{"formula": "a-InGaZnO4 model prepared by cooling at 270 K/ps", "case": "O atom (bonded to 1 In and 2 Ga; 3.05 Å from the defect) at an O vacancy holding one H (charge +1; as H on metal; the missing O was bonded to 1 In, 1 Ga and 2 Zn; nearest metals Zn at 1.6 Å, In at 2.2 Å, Zn at 2.6 Å, Ga at 3.1 Å and In at 3.4 Å)", "xc": "r²SCAN", "remark": "such values missed their lab check; a learned potential made the glass; includes a lasting rearrangement of the glass", "quadrupole coupling C_Q of ¹⁷O [MHz]": 4.89, "field-gradient asymmetry η": 0.28}